{"compound": "palladium (Pd)", "system": "(001)-oriented film, thickness ≈ 10 Å, Pt substituted for the outermost Pd", "method": "DFT (PBE)", "work function [eV]": 5.70}
{"compound": "SiC", "space_group": "Ama2", "system": "(100) surface, 4.3 Å film", "observed": "SiC (phase not stated): work function 3.5 eV (thermionic emission)", "method": "DFT (PBEsol)", "work function [eV]": 4.84}
{"compound": "MnP-type platinum silicide", "system": "(010) facet, 3.6 Å thin film", "observed": "PtSi (Pnma): work function 5.4 eV (300 K)", "method": "optB88-vdW", "work function [eV]": 5.28}
{"compound": "TiNbN2", "space_group": "P-6m2", "system": "(11-20) facet, 8.7 Å thin film", "method": "r2SCAN meta-GGA", "work function [eV]": 4.02}
{"compound": "PtPdGeSi", "space_group": "Pmn21", "system": "(100) facet, 7.1 Å thin film", "method": "DFT-LDA", "work function [eV]": 4.83}
{"compound": "TiWTe8", "space_group": "P422", "system": "(110) facet, 9.1 Å thin film", "method": "SCAN", "work function [eV]": 4.02}
{"compound": "AgCuAl", "space_group": "C2/m", "system": "(100) facet, 6.6 Å thin film", "method": "DFT-LDA", "work function [eV]": 4.72}
{"compound": "Sc4InN5", "space_group": "C2/m", "system": "(100) facet, 18.4 Å thin film", "method": "DFT (PBE)", "work function [eV]": 3.42}
{"compound": "La2Pd4CdPb", "space_group": "P-3m1", "system": "(10-10) facet, 8.1 Å thin film", "method": "revPBE", "work function [eV]": 3.17}
{"compound": "OsS2", "space_group": "Pnnm", "system": "(100) surface, 13.5 Å film", "method": "DFT (PBE)", "work function [eV]": 4.84}
{"compound": "TaTiSi2", "system": "(100)-oriented film, thickness ≈ 10 Å, indices referred to the ordered cell, W substituted for the outermost Ti", "method": "PBE+rVV10L", "work function [eV]": 4.38}
{"compound": "TaNbSb2", "space_group": "Imm2", "system": "(010) facet, 7.5 Å thin film", "method": "DFT-LDA", "work function [eV]": 4.73}